Q: What does r2SCAN+rVV10 on r2SCAN geometries give for an added Ag atom in a-GeSe (midgap Fermi level) (remark: not checked against measurements; a learned potential made the glass; no lower charge was tried)?
A: The most stable charge state is -1 e.

Q: What does HSE06 on r2SCAN geometries give for S substituting for P at the P core of a 90° Shockley partial in indium phosphide (space group F-43m) (Burgers vector 1/6⟨112⟩, line along ⟨110⟩, glide plane (111), core structure: glide set, with the double-period reconstruction, one defect per 16.7 Å of line) (remark: not checked against measurements)?
A: The stable q (core site, EF − EV = Eg/2) is 1 e and the stable q (bulk site, EF − EV = Eg/2) is 1 e.